Calculated properties

When Rh(CH₂CHCH₂)₃(g) + 3/4 (CH₃)₃CNH₂(g) = Rh(s) + 45/16 CH₃C(CH₂)CH₃(g) + 3/4 HCN(g) is calculated with ωB97M(2) with measured sublimation enthalpies (remark: the same calculation in ωB97M-V missed its lab check), the reaction enthalpy at 298 K is -0.85 eV.

When CH3CH(CH3)NCHCHNC(CH2)CH3 adsorbed on Ni/Si-terminated NiSi(010) (axes b < a < c) is calculated with r²SCAN+rVV10//rev-vdW-DF2 (remark: the same calculation in rev-vdW-DF2 missed its lab check on binding energies), the harmonic Gibbs free energy of adsorption at 10 Pa and 200 °C is -3.03 eV, the harmonic Gibbs free energy of adsorption at 10 Pa and 300 °C is -2.68 eV and the harmonic Gibbs free energy of adsorption at 10 Pa and 400 °C is -2.33 eV.

We ran HSE on a copper dopant on a boron site in c-BN (charge 0, spin 1, about C2v symmetry, nucleus: N with 4 B at 1.54 to 1.57 Å, 3.93 Å from the atom with the most spin, mean of 4 alike) and found that its p-orbital spin population in the atom's PAW sphere is 0.011 electrons.

We ran rev-vdW-DF2 on H₂(ad) → 2 H(ad) on the hfac-precovered Ru(0001) surface, 1.9 hfac per nm² (1.59 nm² cell, hfac: hexafluoroacetylacetonate) and found that its H–H distance at the transition state (breaking bond) is 1.25 Å, its transition-state imaginary-mode wavenumber with immobile slab atoms, sign dropped is 807 cm^-1, its Bader charge on the adsorbate in the transition state (net) is -0.08 e and its ZPE correction to the forward barrier is -0.09 eV.

When an isolated slab with 6 metal-atom layers built from bulk ferroelectric Pca21 ZrO₂ in the (100) orientation (polar c axis, 1×2 surface cell (51 Å²), unpassivated, 1 Ca_Zr + 1 V_O per cell, Ca in the subsurface (second) cation layer) is calculated with r²SCAN+rVV10 (remark: not checked against measurements), the mean effective coordination number (ECoN) of Ca is 5.7, the average bond length d_avg at the Ca site is 2.310 Å, the avg. Ca partial charge (Bader) is 1.58 e, the minimum Ca–oxygen vacancy separation is 2.05 Å and the mean bond-vector change far from the dopant atoms is 0.03 Å.

We ran LAK on r²SCAN geometries on an O atom (bonded to 1 In, 1 Ga and 2 Zn; 3.11 Å from the defect) at interstitial H (charge -1; as H on metal; nearest metals Ga at 1.6 Å, In at 1.9 Å, Zn at 2.7 Å, Zn at 3.0 Å and Ga at 3.2 Å) in amorphous In-Ga-Zn oxide (In:Ga:Zn = 2:1:3) (remark: such values missed their lab check; a learned potential made the glass; usually not the lowest form at this charge) and found that its oxygen-17 quadrupolar coupling C_Q is 2.45 MHz.

When a substitutional In impurity at the Ge site (In_Ge) in triclinic ordered GeSe₀.₂₅S₀.₇₅ (space group P-1) (chemically ordered alloy, 2i site, 3 S neighbors, mean bond length 2.44 Å) is calculated with DD-RSH-CAM (remark: a charge may not be stable; this method missed its lab check on levels), the 300 K emission peak width (FWHM) for capture of a CBM electron by the 0 charge state is 0.29 eV.

When an O atom (neighbours Zn at 1.99 Å (which has 4 O), In at 2.09 Å (6 O), In at 2.11 Å (4 O), In at 2.22 Å (6 O); 3.51 Å from the defect) at an O vacancy (charge 0; the missing O was bonded to 3 In; nearest metals In at 1.7 Å, In at 2.1 Å, In at 3.4 Å, In at 3.6 Å and In at 3.8 Å) in indium zinc oxide (amorphous, 2 In per 1 Zn) is calculated with r²SCAN with a full core hole (remark: such values missed their lab check; a learned potential made the glass; it may ionize in a larger cell), the change in oxygen K-edge X-ray absorption onset energy from that of the same atom without the defect is 0.17 eV and the O K-edge XAS spectral centroid relative to that of the same atom in the absence of the defect is -0.09 eV.

We ran PBEsol on r²SCAN+rVV10 geometries on sodium substituting for zinc at the 180-degree domain wall on (21-30) in wurtzite ZnO (stepped IDB* (a kink each 2½ cells), propagating through movement of those kinks, net defect charge -1, one defect in each 89 Å² of wall) (remark: not checked against measurements) and found that its pristine-wall migration barrier for the same area of wall is 0.482 eV.

When TiBr₄* → TiBr₃* + Br* on the Al-terminated Al₃Ti(110) surface with 3.6 CH₃CH(CH₂)CH₃/nm² preadsorbed (periodic surface cell of 1.4 square nanometres) is calculated with RPBE//rev-vdW-DF2 (remark: the program warned about an electronic state; an adsorbed state may be short-lived; the layer rearranges into a higher form than its reference, and a lower one may exist; the reactant is unbound in this method, so this means little), the activation energy from the adsorbed reactant is 3.07 eV.

When diffusion of interstitial vanadium in rutile GeO₂ (space group P4₂/mnm) (path: the lowest for long-range travel along one line, charge +2) is calculated with r²SCAN (remark: not checked against measurements), the migration barrier is 1.37 eV and the pressure derivative of the migration barrier, dE_m/dP is 2.2 Å³.

We ran optB86b-vdW on r²SCAN geometries on Nb diffusing by the vacancy mechanism in trigonal Ta₂C (tantalum carbide) (space group P-3m1) (on the Ta sublattice, in a pair with one Ta vacancy) (remark: not checked against measurements) and found that its solute–vacancy binding energy (positive = attractive) is 0.07 eV.

When the reaction Y-O + HBr → Y-Br + H-O of one molecule with one Y-O bond in Y₂O₃ in the amorphous state (at one 2.28 Å bond picked for a low transition state and for a low product, with the attacked Y bonded to 5 O, and the leaving O to 4 Y at angles of 92°, 92° and 132° to the bond, in the product) is calculated with r²SCAN+rVV10 (remark: a learned potential made the glass; other bonds change too; the molecule falls apart with no barrier; the attacked bond doesn't fully break), the partial charge of the attacked yttrium from Bader analysis is 2.17 e, the partial charge (Bader) on the leaving O is -1.43 e, the Bader effective charge of the Br atom originating from the molecule is -0.79 e and the net atomic charge of the transferred H from Bader analysis is 0.61 e.

When Si₃Ge (P-4m2) doped with thallium to 7.5×10²⁰ cm⁻³ (2.08% of the silicon sites) (ordered alloy, periodic neutral dopants, site beside 2 Si and 2 Ge, undoped r2SCAN lattice, site symmetry mm2, no SOC) is calculated with r²SCAN (remark: the same calculation in HSE06 missed its lab check; another form is close in energy, and other methods may prefer it), the optical m* (undoped host, RBA, same hole density p) is 0.344 m_0 and the ħω_p (unscreened, undoped host in the RBA, equal hole density) is 1.74 eV.

When a substitutional K impurity at the Si site (K_Si) in hexagonal C₂SiTi₃ (space group P6₃/mmc) is calculated with PBEsol on r²SCAN geometries (remark: not checked against measurements), the solution energy of K relative to bulk K and bulk Si is 4.72 eV.

When an O atom (bonded to 1 In, 1 Ga and 1 Zn; 2.71 Å from the defect) at an O vacancy (charge 0; the missing O was bonded to 1 In, 2 Ga and 1 Zn; nearest metals In at 1.6 Å, Ga at 1.6 Å, Ga at 2.7 Å, Zn at 3.1 Å and Ga at 3.2 Å) in non-crystalline In–Ga–Zn oxide with [In]:[Ga]:[Zn] = 3:2:1 is calculated with HSE06 on r²SCAN geometries (remark: such values missed their lab check; a learned potential made the glass; the structure isn't a minimum in HSE06), the oxygen-17 quadrupolar coupling C_Q is 5.96 MHz.

We ran r²SCAN+rVV10//rev-vdW-DF2 on H loss from Si₃H₈* to form SiH₃SiHSiH₃* and H* on the Si-terminated (111) facet of C54-type TiSi₂ already bearing 15.4 F adatoms per nm² (periodic surface cell of 1.36 square nanometres) (remark: the same calculation in rev-vdW-DF2 missed its lab check on clean surfaces' barriers; the layer has a lower arrangement that the search missed; the surface itself rearranges; counts from the reactant's rearranged layer; the top may be too high, as its layer is in a higher form than the reactant's; may include a further rebuilding of the surface; it binds differently on the clean surface; the clean surface's value is doubtful) and found that its difference in gas-referenced transition-state energy between the covered and clean surfaces (covered − clean) is 3.04 eV.

We ran B3LYP-D4/C-PCM with 12 explicit outer waters on the aqueous [Mn(H₂PO₄)(H₂O)₅]²⁺ ion (octahedral, quintet, ligand bound by 1 phosphoryl O, protonated at phosphoryl O ×2; ligand, in any protonation state: phosphate) and found that its mean Mn–O_phosphoryl distance is 1.849 Å, its average manganese–water bond length is 2.083 Å, its no. of H-bonds donated to outer H₂O is 10 and its no. of H-bonds accepted from outer H₂O is 1.

We ran HSE on the vacancy-Ag pair (V_Zn–Ag_Zn) in zinc-blende SZn (lowest-energy structure taken separately for each charge) (remark: not checked against measurements) and found that its P_min (q = -1, EF at VBM), lowest principal value of the elastic dipole tensor Pij (P > 0 for expansion) is -3.6 eV, its intermediate principal value of the elastic dipole tensor (positive = expansive) for charge state -1, Fermi level at the VBM is 4.7 eV and its largest elastic dipole eigenvalue at charge -1, Fermi energy at the valence-band maximum (positive if the lattice expands) is 5.7 eV.

When an O atom (neighbours In at 2.11 Å (which has 5 O), In at 2.18 Å (5 O), In at 2.27 Å (6 O), In at 2.27 Å (6 O); 2.71 Å from the defect) at an O vacancy (charge 0; the missing O was bonded to 4 In; nearest metals In at 2.0 Å, In at 2.1 Å, In at 2.3 Å, In at 2.8 Å and In at 3.4 Å) in In₂O₃ in the amorphous state is calculated with r²SCAN with half a core hole (remark: such values missed their lab check; a learned potential made the glass; the structure isn't a minimum in HSE06; it may ionize in a larger cell), the change in oxygen K-edge X-ray absorption onset energy from that of the same atom without the defect is -0.96 eV and the O K-edge XAS spectral centroid relative to that of the same atom in the absence of the defect is -0.51 eV.

When O at a substitutional site (O_Si) in diamond cubic Si (space group Fd-3m) (M_tot = 0 μ_B at q = 0, M_tot = 1 μ_B at q = -1) is calculated with r²SCAN (remark: it has rearranged away from the named sites; such values missed their lab check), the emission linewidth at 0 K for hole capture by the -1 charge state is 0.10 eV.

We ran binary-encounter-Bethe (BEB) theory on G0W0 levels//ωB97X-D3(BJ) on gaseous ZnCl2(NCMe) (name: (acetonitrile)dichlorozinc) (remark: not checked against measurements) and found that its Maxwellian electron-impact ionization rate coefficient at Te = 2 eV is 3.7e-16 m³/s, its Maxwellian electron-impact ionization rate coefficient at Te = 3 eV is 3.1e-15 m³/s, its Maxwellian electron-impact ionization rate coefficient at Te = 5 eV is 2.1e-14 m³/s and its Maxwellian electron-impact ionization rate coefficient at Te = 10 eV is 1.1e-13 m³/s.

We ran HSE06-D3(BJ)//r²SCAN+rVV10 on the etch step (*C)3CH + HF(g) → (*C)2CHF + *CH (HF breaking the C-C back bond) on H-terminated diamond(111), one H per top-layer C atom (lateral cell size: 0.88 nm²) (remark: r2SCAN+rVV10 missed its lab check on barriers) and found that its barrier height ΔE‡ above the adsorbed pre-reaction complex is 5.69 eV, its energy of the transition state with respect to the infinitely separated reactants is 5.59 eV and its activation energy of the reverse reaction is 0.52 eV.

When a substitutional Cr impurity at the Zr site (Cr_Zr) in monoclinic O₂Zr (space group P2₁/c) is calculated with DD-RSH-CAM (remark: this method missed its lab check on levels), the zero-phonon line for hole capture in charge state -2 is 4.87 eV, the lattice relaxation energy for hole capture by the -2 charge state is 2.23 eV, the average phonon energy for hole capture in charge state -2 is 50 meV, the lower bound to the Huang-Rhys S factor for hole capture at a centre in charge state -2 is 44.7, the classical hole capture barrier (q = -2) is 0.78 eV and the Eem (radiative h⁺ capture, initial charge -2) is 2.64 eV.

When the gas-phase abstraction Ir(EtCp)(CO)2 + O → Ir(cyclo[C(CH2CH2)CHCHCHCH])(CO)2 + OH is calculated with ωB97X-D3(BJ), the entropy of reaction at 298 K and 1 bar is 30.7 J/(mol K) and the ΔZPE of reaction is -17.7 kJ/mol.

We ran transition-state theory with Eckart tunneling on ωB97M-V//ωB97X-D3(BJ) on the gas-phase protolysis CrO2Cl2 + H2O2 → CrO2(OOH)Cl + HCl (remark: this method missed its lab check on rates) and found that its log10 k at 100 °C (high-pressure limit, k in cm³ molecule⁻¹ s⁻¹) is -25.4, its log10 k at 200 °C (high-pressure limit, k in cm³ molecule⁻¹ s⁻¹) is -23.1, its log10 k at 300 °C (high-pressure limit, k in cm³ molecule⁻¹ s⁻¹) is -21.6 and its log10 k at 400 °C (high-pressure limit, k in cm³ molecule⁻¹ s⁻¹) is -20.6.

When cleavage along a (100) plane doped with V at Mo sites in cubic Mo (space group Im-3m) (2.52 V atoms/nm² (1 per 4 primitive surface cells), charge-neutral supercell, cleaved between atomic layers 1.58 Å apart) is calculated with r²SCAN (remark: r2SCAN probably overstates the clean faces' magnetism), the cleavage stress σ at an opening of 0.25 Å (unrelaxed) is 32.1 GPa, the cleavage stress σ at an opening of 0.45 Å (unrelaxed) is 41.8 GPa, the cleavage stress σ at an opening of 0.59 Å (unrelaxed) is 43.2 GPa, the cleavage stress σ at an opening of 0.65 Å (unrelaxed) is 43.0 GPa, the cleavage stress σ at an opening of 0.9 Å (unrelaxed) is 39.6 GPa and the cleavage stress σ at an opening of 1.4 Å (unrelaxed) is 27.0 GPa.

We ran optB88-vdW//rev-vdW-DF2 on O loss from WO₂* to give WO* and O* on the Si-terminated (112) facet of tetragonal-phase WSi₂ already covered by 12.1 O adatoms per nm² (periodic surface cell of 1.24 square nanometres) (remark: the same calculation in rev-vdW-DF2 missed its lab check on clean surfaces' barriers; the surface itself rearranges; the layer rearranges into a higher form than its reference, and a lower one may exist; may include a further rebuilding of the surface; no saddle, and the path may rise further) and found that its energy of the highest point on the proposed reaction path with respect to the isolated adsorbed products is 0.89 eV.

We ran HISS on interstitial O near the interface of amorphous HfO2 on monolayer MoS2 (0.0 Å into the monolayer MoS2 from interface 2, bonded to 1 Hf + 1 S at charge 0, bonded to 1 Hf + 1 S at charge -2) (remark: one site in one model; includes a wider rearrangement of the stack; not converged with the cell's size; the same calculation in HSE06 missed its lab check) and found that its effective correlation energy U for defect charge q = -1 is -0.10 eV.

We ran r²SCAN+rVV10 on r²SCAN geometries on an extra Ge atom in phosphosilicate glass with one P to eight Si (mean over cells' lowest sites) (remark: not checked against measurements; the glass is a bond-switching model; inside a band) and found that its (+3/+2) triple donor level above the valence band is -1.18 eV.

We ran harmonic transition-state theory on RPBE//rev-vdW-DF2 on the reaction Al(CH3)3F* + RuF4* → Al(CH3)2F* + Ru(CH3)F4* on Al/Ru-terminated RuAl(110) (remark: a bond is so stretched that an adsorbate may be little more than its pieces; the path may not begin at the reactant's pose; further bonds break past the saddle) and found that its 200 °C forward rate constant per site at unit coverages, log10(k/s⁻¹) is 3.4, its 300 °C forward rate constant per site at unit coverages, log10(k/s⁻¹) is 5.2 and its 400 °C forward rate constant per site at unit coverages, log10(k/s⁻¹) is 6.4.

When the exchange reaction MoH(O)₂Cl(g) + SiH₄(g) → MoH₂(O)₂(g) + SiH₃Cl(g) is calculated with ωB97X-D3(BJ), the entropy change from separated reactants to the transition state on the singlet potential energy surface at 298 K and 1 bar is -144.3 J/(mol K) and the vibrational zero-point component of Δ‡H on the singlet PES referenced to the separated reactants is 7.8 kJ/mol.